First-principles data

Ru(0001), with a quarter layer of O in hcp hollows (2×2), B atom (bonded to 3 F, and to O of the surface) of intact adsorbed BF3, coverage 0.99 per nm² by RPBE ΔSCF on r2SCAN+rVV10 geometries (remark: its lab check passed, but had no case like this) => core-level B 1s binding energy (from the Fermi level, calibrated to one measured line) 193.34 eV
SiO2(0001) (α-quartz, 9.7 geminal silanols/nm²), B atom (bonded to 3 Cl, and to O of the surface) of intact adsorbed BCl3, coverage 0.70 per nm² by PBEsol ΔSCF on r2SCAN+rVV10 geometries (remark: its lab check passed, but had no case like this) => core-level B 1s binding energy (from the vacuum level of the adsorbate-free surface, calibrated to one measured line) 198.80 eV